Calculated properties

Compound  Symmetry  Functional  Remark  Result
tetragonal La5SnSe4  No. 87  r2SCAN+rVV10  -  colour CIELAB (L*) 61; colour CIELAB (a*) 0.00; colour CIELAB (b*) 2; colour CIELAB (C*) 2
orthorhombic Y4ZnGe3  No. 25  r2SCAN  -  bulk modulus 80 GPa
tetragonal NiPt3Zn4  No. 139  r2SCAN  -  colour CIELAB (L*) 80; colour CIELAB (a*) 0.00; colour CIELAB (b*) 5; colour CIELAB (C*) 5
monoclinic Sr2YNbO6  No. 12  r2SCAN  -  hole mass (at 14° from c) 2.2 m_e; hole mass (along b) 3.6 m_e; hole mass (at 14° from the normal to the bc plane) 4.8 m_e
SrZnF5  C2/c  r2SCAN  -  energy above hull 59 meV/atom; cohesive energy 3.97 eV/atom; density 3.72 g/cm³
orthorhombic Sr3Cu4Si4  No. 71  r2SCAN  metallic, and in good metals electrons carry most of the heat  bulk over shear modulus 1.77; longitudinal sound speed 5.21 km/s; transverse sound speed 2.95 km/s; mean sound speed 3.29 km/s; Debye temperature 361 K; minimum lattice thermal conductivity 0.84 W/(m K)
trigonal BaCeV2O8  No. 164  r2SCAN  -  hole mass (in the ab plane) 1.5 m_e
tetragonal MgPd15Sb4  No. 123  r2SCAN  -  unscreened plasma energy of free electrons 2.91 eV; least unscreened plasma energy over polarisations 2.27 eV; plasmonic quality −ε1/ε2 at 633 nm 0.13; sunlight absorbed by an opaque piece 38 %; daylight through a 10 nm film 15 %; width of hyperbolic range 0.00 eV